1. BiGaPSb (No. 25): PET-OMAD-S (machine-learned potential) volume 27.0 Å³ per atom
2. ordered Ge0.75Si0.25O2 (No. 71): DFT-PBEsol volume 9.3 Å³ per atom